Simulation summary

silver (Ag) [No. 225], tellurium on a silver site at a coherent twin boundary (CTB) on (111), bulk site taken as the zero of energy
functional: r2SCAN (VASP)
remark: not checked against measurements
site energy (0.0 Å from the fault's middle, in hexagonal stacking): -0.031 eV
site energy (2.4 Å from the fault's middle, in cubic stacking): -0.028 eV
site energy (4.8 Å from the fault's middle, in cubic stacking): -0.002 eV

copper (Cu) [No. 225], lead as a solute on the (111) face, referenced to lead replacing a surface-layer copper atom in the middle of the terrace, one solute per 7.6 Å of step, on unreconstructed vicinal (332) with terraces of width 11.7 Å and close-packed B steps exposing triangular microfacets
functional: PBEsol
remark: not checked against measurements; sensitive to the k-mesh
site energy (in place of a step-edge Cu atom): -0.37 eV
site energy (in place of a top-layer Cu atom at the step's foot): 1.32 eV
site energy (attached to the step as an adatom, with the extra Cu atom at the bulk's energy): -0.17 eV
site energy (as an adatom on the terrace, with the extra Cu atom at the bulk's energy): 0.42 eV

BP [F-43m], Sn on P's site at the coherent twin boundary on (111), a rotation twin, charge -1, relative to its site in the bulk on the polar fault's lower-energy side
functional: HSE06 on r2SCAN geometries (VASP)
remark: not checked against measurements; uncertain by about 0.005 eV from the potential step across the fault
site energy (1.0 Å from the fault's middle towards the cation face, in hexagonal stacking): -0.159 eV
site energy (1.6 Å from the fault's middle towards the anion face, in cubic stacking): -0.026 eV

BAs [F-43m], Y on B's site at the coherent twin boundary on (111), a rotation twin, charge 0, relative to its site in the bulk
functional: r2SCAN (VASP)
remark: not checked against measurements
site energy (1.1 Å from the fault's middle towards the anion face, in hexagonal stacking): 0.014 eV
site energy (1.7 Å from the fault's middle towards the cation face, in cubic stacking): -0.233 eV
site energy (3.8 Å from the fault's middle towards the anion face, in cubic stacking): 0.146 eV
site energy (4.5 Å from the fault's middle towards the cation face, in cubic stacking): 0.028 eV
site energy (6.6 Å from the fault's middle towards the anion face, in cubic stacking): 0.007 eV

aluminum nitride (AlN) [No. 216], Ga substituting for Al at an intrinsic stacking fault (ISF) on (111), 0 charge state, referenced to the corresponding site in the bulk
functional: HSE06 on r2SCAN geometries (VASP)
remark: not checked against measurements
site energy (0.3 Å from the fault's middle towards the cation face, in hexagonal stacking): 0.063 eV
site energy (2.2 Å from the fault's middle towards the anion face, in hexagonal stacking): 0.020 eV
site energy (4.7 Å from the fault's middle towards the anion face, in cubic stacking): 0.002 eV

gold (Au) [No. 225], tellurium on a gold site at a coherent twin boundary (CTB) on (111), bulk site taken as the zero of energy
functional: RPBE on rescaled r2SCAN geometries (VASP)
remark: not checked against measurements
site energy (0.0 Å from the fault's middle, in hexagonal stacking): -0.052 eV
site energy (2.4 Å from the fault's middle, in cubic stacking): -0.046 eV

Al3Sc [Pm-3m], Cu on Sc's site at the coherent twin boundary on (111), a mirror twin, relative to its site in the bulk
functional: RPBE on rescaled r2SCAN geometries (VASP)
remark: not checked against measurements; the reference site may not be converged
site energy (0.0 Å from the fault's middle, beside 12 Al): -0.117 eV
site energy (2.3 Å from the fault's middle, beside 12 Al): -0.186 eV

Co [Fm-3m], solute Cu on the (111) surface, unreconstructed, with the B step (close-packed, with a triangular microfacet), on the vicinal (332) surface with terraces 11.3 Å wide, one Cu per 7.3 Å of step, relative to Cu in place of a top-layer Co atom in the terrace's middle
functional: PBEsol
remark: not checked against measurements
site energy (in place of a step-edge Co atom): -0.24 eV
site energy (in place of a top-layer Co atom at the step's foot): 0.25 eV
site energy (attached to the step as an adatom, with the extra Co atom at the bulk's energy): 0.04 eV
site energy (as an adatom on the terrace, with the extra Co atom at the bulk's energy): 0.62 eV